DFT results

Calculations on Cd substituting for Hg in Ag2HgSnSe4 (Pmn21) (1 in 4) with PET-OMAD-S (machine-learned potential) yield a substitution energy of -0.70 eV.
With hybrid DFT (HSE06), we obtain for Ni-site Fe (Fe_{Ni}) in HfNiP (P-6m2, hexagonal) (1 out of 12) a substitution energy of 2.07 eV.
With hybrid DFT (HSE06), we obtain for Mn substituting for V (12-fold site) in LaVOSe2 (C2/m) (1 in 6) a substitution energy of 1.75 eV.
With r2SCAN+D3(BJ), we obtain for S-site Se (Se_{S}) (site 2 of 8) in ZrTi2SnS8 (P3m1, trigonal) (1 out of 24) a substitution energy of 0.55 eV.
Calculations on W-site Ga (Ga_{W}) (next to 6 Se) in TaWSSe3 (P3m1, trigonal) (1 out of 6) with optB88-vdW (remark: doubtful: it includes the strain energy of another functional's geometry) yield a substitution energy of 3.22 eV.
With DFT-PBEsol, we obtain for Rh-site Mn (Mn_{Rh}) (site 1 of 2) in Rh3Co13 (P-6m2, hexagonal) (1 out of 9) a substitution energy of 0.25 eV.
Calculations on Mg-site Cd (Cd_{Mg}) in C15b MgLaNi4 (1 out of 4) with DFT (LDA) yield a substitution energy of 0.07 eV.
With PET-OMat-S (machine-learned potential), we obtain for Zn-site Mg (Mg_{Zn}) in Cu2ZnAl2 (P2/c, monoclinic) (1 out of 6) a substitution energy of 0.04 eV.